Computed values

KTaO3 (space group Cmmm), neutral O vacancy (site 2 of 3), 40-atom cell, from the pure elements by PBEsol => E_f 6.08 eV
Nb3Br8, neutral Br vacancy (site 3 of 4) in a sheet, 33-atom cell, Br-rich by rev-vdW-DF2 (remark: doubtful: it includes the strain energy of another functional's geometry) => E_f 3.18 eV